rev-vdW-DF2 gives Mo₃S₄Se₂ (Cm) (+3% biaxial strain parallel to (001)) a harmonic mean of the directional hole effective masses of 0.805 m0, an E(ε) − E(0) of 10.49 meV/atom and a ⟨σ_∥⟩ (tension positive) of 2.869 GPa.
r²SCAN+rVV10 gives wurtzite BeO (uniaxial strain ε = -2.4% along [1-100]) a harmonic mean of the directional hole effective masses of 1.105 m0, an E(ε) − E(0) of 5.457 meV/atom and a σ_uniaxial (tensile > 0) of -10.20 GPa.
WC gives NiWO4 (P2/c) (remark: doubtful) a harmonic mean of the directional hole effective masses of 2.319 m0.
mBJ predicts that Ca3MgO12 (C2) has a harmonic mean of the directional hole effective masses of 3.284 m0.
r2SCAN predicts that LaTaO4 (Cmc21) (+1.5% shear strain between [001] and [100]) (remark: doubtful) has a harmonic mean of the directional hole effective masses of 2.553 m0.
r²SCAN+rVV10 gives SnBi₄S₇ (Cm) a harmonic mean of the directional hole effective masses of 0.418 m0.
LDA predicts that Zn2Sc2S2Se3 (P-3m1) has a harmonic mean of the directional hole effective masses of 1.048 m0.
r²SCAN+SOC gives BaSrHfS₄ (Cmmm) (remark: doubtful) a harmonic mean of the directional hole effective masses of 0.879 m0.
LDA predicts that CsZn₂I₅ (C2) (remark: doubtful) has a harmonic mean of the directional hole effective masses of 1.081 m0.
LDA predicts that MgAlInS₂Te₂ (C2) (remark: doubtful) has a harmonic mean of the directional hole effective masses of 0.598 m0.
LAK gives Ba2FeNbO6 (Fm-3m) (remark: doubtful) a harmonic mean of the directional hole effective masses of 0.711 m0.
BLYP gives Al₂Te₃ (I4₁md) a harmonic mean of the directional hole effective masses of 0.443 m0.
HSE06 gives CsTiSe₂ (C2/c) (remark: doubtful) a harmonic mean of the directional hole effective masses of 3.860 m0.
AM05 predicts that CaBi₂TiO₆ (R3) (under 4 GPa) (remark: doubtful) has a harmonic mean of the directional hole effective masses of 2.139 m0.
PBEsol predicts that Mg4Mo3WN8 (Imm2) (-2% biaxial strain in the (001) plane) has a harmonic mean of the directional hole effective masses of 0.367 m0, an E(ε) − E(0) of 15.18 meV/atom and a ⟨σ_∥⟩ (tension positive) of -12.90 GPa.
PBEsol gives Cd₅HgSTe₅ (Pmm2) a harmonic mean of the directional hole effective masses of 0.092 m0 and a median energy of optical excitations of 3.821 eV.